compound & space group & system & functional & remark & result \\
\hline
Ca2Ni3ZnSi4 & No. 115 & - & DFT-HSE06 & - & near-Fermi-level density of states (DOS, window half-width ≈ 0.4 eV) 0.334 states/eV per atom \\
ordered Mg0.4Cd0.6S0.6Te0.4 & No. 160 & (11-20) facet, 8.5 Å film & r2SCAN+D3(BJ) & - & conduction band minimum below the vacuum level 3.7 eV \\
Ag7Cu3 & No. 99 & (110) facet, 8.0 Å film & DFT (LDA) & doubtful & near-Fermi-level density of states (DOS, window half-width ≈ 0.2 eV) 0.258 states/eV per atom \\
TaV5Rh2 & No. 115 & neutral Ta-on-Rh antisite (Ta_Rh), 32-atom cell & HISS & - & near-Fermi-level density of states (DOS, window half-width ≈ 0.4 eV) 0.526 states/eV per atom \\
Ga8TeSe3S4 & Cm & - & MS-B86bl & - & calculated widest gap in the density of states around EF 1.544 eV; calculated ε(lowest unoccupied) − ε(highest occupied) 1.544 eV \\
thortveitite-type manganese(II) diarsenate & - & (110) facet, 5.2 Å film & DFT-HSE06 & not the ground state & VBM depth below vacuum 7.5 eV \\
La2AuGa7 & No. 115 & substitutional Cu on the Au site (CuAu), 1 in 4 & DFT-r2SCAN & - & near-Fermi-level density of states (DOS, window half-width ≈ 0.4 eV) 0.274 states/eV per atom \\
Ba6GaSb2 & No. 189 & - & MS-PBEl & - & calculated energy gap 0.0 eV \\
CaPd4Ga6 & No. 187 & - & DFT-HSE06 & - & near-Fermi-level density of states (DOS, window half-width ≈ 0.4 eV) 0.296 states/eV per atom; Voigt–Reuss–Hill shear modulus 24.71 GPa; VRH Young's modulus 68.72 GPa; C11 126.4 GPa; C12 86.35 GPa; C13 95.53 GPa \\
lutetium digermanate & No. 12 & neutral missing Ge atom (VGe), 33-atom cell & DFT-PBEsol & - & total magnetization of the cell 4 μ_B; largest atomic spin magnetic moment 0.972 μ_B \\
Hf2Nb2TaTi3C8 & No. 1 & - & DFT-HSE06 & doubtful: it includes the strain energy of another functional's geometry & mixing enthalpy with respect to C2/m HfNbTi2C4 and C2/m HfNbTa2C4 -11.87 meV atom⁻¹ \\
NbMo2Pt & No. 131 & neutral missing Nb atom (VNb), 32-atom cell & DFT-r2SCAN & - & near-Fermi-level density of states (DOS, window half-width ≈ 0.4 eV) 1.011 states/eV per atom \\
MnAu6Cd2 & No. 12 & - & DFT-HSE06 & not the ground state & near-Fermi-level density of states (DOS, window half-width ≈ 0.4 eV) 0.237 states/eV per atom; spin polarization P close to the Fermi level -0.29 %; largest atomic spin magnetic moment 4.578 μ_B \\
Tl2MnGeCl6 & R-3 & - & HISS & not the ground state & total magnetic moment per atom 0.5 μ_B/atom \\
Ta3Nb4N7 & No. 139 & substitutional Bi on the Nb site (BiNb) (site 1 of 2), 12.5% Bi & DFT-PBEsol & - & near-Fermi-level density of states (DOS, window half-width ≈ 0.4 eV) 0.398 states/eV per atom \\
Zr2Ni7 & No. 12 & - & DFT (LDA) & - & near-Fermi-level density of states (DOS, window half-width ≈ 0.2 eV) 0.864 states/eV per atom \\